First-principles data

PET-OMat-S (machine-learned potential) predicts that the Co-Mg compound CoMg₄ [Pm3̄m, No. 221] has a mean atomic volume of 22.4 Å^3/atom.
DFT (r2SCAN) gives La substituting for Y in Y2IrAl3 [P63/mmc] (1 in 12) a mean density of states in a window of roughly ±0.4 eV centred on E_F of 0.515 states/eV per atom.
hybrid DFT (HSE06) predicts that the (100) facet of FrCuO (francium copper oxide) [Cmcm, No. 63] (6.1-Å-thick slab) has a conduction band minimum below the vacuum level of 1.04 eV.
DFT (r2SCAN) gives the neutral Cr vacancy in RbLiCrO₄ (rubidium lithium chromium oxide) [P31c, No. 159] (relative to the pure elements, supercell of 42 atoms) (remark: doubtful) a defect formation energy of 14.94 eV.
DFT (r2SCAN) predicts that a substitutional Fe impurity at the Co site in Heusler Co₂MnGa [Fm3̄m, No. 225] (substitution level 1/16) has a substitution energy of 0.59 eV.
PET-MAD-S 1.6 (machine-learned potential) predicts that In₄AlAs₃Sb₂ [Cm, No. 8] has a bulk modulus K of 52 GPa.
HSE12+SOC predicts that the (100) facet of BaAlSiF [P4/nmm, No. 129] (12.6-Å-thick slab) has a computed band gap E_g of 0.41 eV.
DFT (LDA) gives a substitutional Sn impurity at the Al site in Nb-Al compound Nb₅Al [C2/m, No. 12] (substitution level 1/4) (remark: doubtful: it includes the strain energy of another functional's geometry) a substitution energy of 0.03 eV.